Computed values

wurtzite GaN in P63mc, Cd on Ga's site next to Sc on Ga's site, charge 0, spin 1/2, about Cs symmetry, nucleus: Ga with 4 N at 1.89 to 1.96 Å, 3.92 Å from the atom with the most spin, mean of 2 alike / PBEsol on HSE06 geometries / ⁶⁹Ga quadrupolar coupling constant CQ -8.48 MHz / integrated spin magnetization in the atom's Voronoi volume 0.000 electrons